Simulation summary

crystal	space group	system	experimental value	functional	remark	result
HfTiPtSe6	P3m1	-	-	vdW-DF	-	calculated energy gap 0.00 eV
AgSn	R-3m	-	-	PET-OMAD-S (machine-learned potential)	-	heat of formation 0.03 eV/atom
SC16 gallium arsenide	-	under 4 GPa pressure	-	DFT-PBEsol	doubtful	lowest optical phonon frequency at Γ (imaginary shown as negative) 64.11 cm-1
GeSi3	R3m	+3% biaxial strain in the (0001) plane	-	PET-MAD-S 1.6 (machine-learned potential)	-	lowest optical phonon frequency at Γ (imaginary shown as negative) 99.45 cm-1
zinc-blende boron phosphide	-	+3% equibiaxial strain in (001)	unstrained BP (F-43m): band gap = 2.0 eV (298 K)	GW (G₀W₀@PBE)	-	calculated energy gap 1.34 eV
orthorhombic ZnGeN2	Pna21	+1.5% shear strain between [001] and [010]	unstrained ZnGeN2 (Pna21): band gap = 3.2 eV	PBE+D3(BJ)	-	calculated minimum direct band gap 1.852 eV
WCu<sub>5</sub>	P6<sub>3</sub>22, no. 182	under 9 GPa pressure	-	WC	-	calculated energy gap 0.00 eV
AlB<sub>5</sub>N<sub>6</sub>	P-6m2, no. 187	-	-	DFT (LDA)	-	calculated minimum direct band gap 2.440 eV